Formula  Space group  System  Functional  Remark  Surface energy [J/m²]  experiment
HfCoNiSi2  I-4m2  (100) surface, 3.7 Å film  DFT-LDA  doubtful: it includes the strain energy of another functional's geometry  2.63  -
LuIn3(111) surface  #221  7.8 Å film  revPBE+D3(BJ)  doubtful: it includes the strain energy of another functional's geometry  1.17  -
ZB gallium arsenide(110) surface  -  18.1 Å film  DFT (PBEsol)  -  0.69  surface energy = 0.76 J/m² (single crystal, (110) face, double cantilever beam)
L12 Fe3Pt(111) surface  #221  8.5 Å film  DFT (PBEsol)  -  2.24  -
rutile vanadium dioxide(001) surface  -  7.1 Å film  DFT (PBE)  -  1.23  -
Ti3Nb3Bi2(10-10) surface  #155  4.3 Å film  SevenNet-0 (machine-learned potential)  -  1.22  -
lanthanum tantalate (LaTaO4)  #119  (100) surface plane, 6.0 Å film  DFT (PBEsol)  -  0.70  -
wurtzite indium nitride(11-20) surface  #186  9.0 Å film  DFT (PBE)  -  1.27  -
rock-salt BaS  Fm-3m  (001) surface, 16.1 Å film  PET-MAD-S 1.6 (machine-learned potential)  -  0.38  -
AuAg  R-3m  (11-20) surface, 4.4 Å film  revPBE  doubtful: it includes the strain energy of another functional's geometry  0.73  -
ZrNbN2(11-20) surface  #187  7.7 Å film  DFT (r2SCAN)  -  2.51  -
ε-FeSi  P213  (001) surface, 6.6 Å film  DFT (PBEsol)  -  2.53  -
SrRu2As2(100) surface  #139  4.2 Å film  r²SCAN+SOC  doubtful: it includes the strain energy of another functional's geometry  1.44  -
β-nickel diarsenide(100) surface  -  11.8 Å film  PET-OMat-S (machine-learned potential)  -  1.20  -
WCrN2(110) surface  #107  7.8 Å film  DFT-LDA  doubtful: it includes the strain energy of another functional's geometry  2.00  -
β-Sn  I41/amd  (100) surface, 5.9 Å film  DFT (PBE)  -  0.34  Sn (I41/amd): mean surface energy = 0.673 J/m² (at melting point, in vacuum, zero creep)
indium bismuthide (InBi)  #129  (100) surface plane, 9.9 Å film  DFT (PBEsol)  doubtful: it includes the strain energy of another functional's geometry  0.47  -
hcp cobalt(0001) surface  #194  14.1 Å film  EAM (force field)  -  2.31  Co (β (HCP), P63/mmc): mean surface energy = 2.1 J/m²
zirconium germanate (ZrGeO4)  #65  (100) surface plane, 13.1 Å film  DFT (PBE)  doubtful: it includes the strain energy of another functional's geometry  0.68  -
In2GaAl2As5  R3m  (11-20) surface, 8.3 Å film  PET-MAD-S 1.6 (machine-learned potential)  -  0.65  -
MgHg2STe2(11-20) surface  #156  8.9 Å film  PBEsol+D3(BJ)  doubtful: it includes the strain energy of another functional's geometry  0.46  -
silver (Ag)  #166  (10-11) surface plane, 4.9 Å film  SCC-DFTB (tight binding)  -  1.04  Ag (Fm-3m): mean surface energy = 1.14 J/m²
β-thallium(111) surface  -  12.6 Å film  DFT (PBEsol)  doubtful: it includes the strain energy of another functional's geometry  0.38  Tl (phase not stated): mean surface energy = 0.562 J/m² (525 to 559 K)
orthorhombic silver sulfate(001) surface  -  9.2 Å film  DFT-LDA  doubtful: it includes the strain energy of another functional's geometry  0.67  -
RuPd2NiGe2(001) surface  #115  19.5 Å film  DFT-LDA  doubtful: it includes the strain energy of another functional's geometry  1.57  -
AgCu2Sn  Pmn21  (100) surface, 6.7 Å film  DFT (PBEsol)  -  0.96  -
rock-salt zinc oxide(110) surface  #225  13.8 Å film  MACE-MPA-0 (machine-learned potential)  -  1.38  -
nickel diantimonide (NiSb2)  #58  (100) surface plane, 13.1 Å film  DFT (PBE)  -  0.98  -
RuAl2(110) surface  #139  8.8 Å film  WC  doubtful: it includes the strain energy of another functional's geometry  1.93  -
VReSi4(100) surface  #12  7.7 Å film  PET-OMat-S (machine-learned potential)  -  2.24  -
Mg2SnS3(10-10) surface  #164  16.4 Å film  DFT (r2SCAN)  -  0.67  -
CdZnSe2(11-20) surface  #156  4.2 Å film  PBE+D3(BJ)  doubtful: it includes the strain energy of another functional's geometry  0.37  -